Calculated properties

r²SCAN run on NiIr2ZnGaGe2 (space group P4/nmm) finished: net magnetic moment = 0.00 μB per atom
r²SCAN+D4 run on TiNbTe4 (space group P2_1/m) finished: net magnetic moment = 0.00 μB per atom